Computed values

| Crystal | Case | Theory | Remark | N–C bond length [Å] | N–Ga bond length [Å] | r(N_ads–Ga_surf) [Å] | Vertical distance above the highest heavy atom of the adsorbate-free surface [Å] |
|---|---|---|---|---|---|---|---|
| amorphous InGaZnO4 with 6.9 OH per nm² | N atom (bonded to 2 C and Ga, and to Ga of the surface) of intact adsorbed Ga(NMe2)3, coverage 0.86 per nm² | r²SCAN+rVV10 | one small patch, and a learned potential made the glass; the surface is metastable, as it has a lower form; a bond of the surface opens | 1.48 | 2.00 | 1.99 | 0.8 |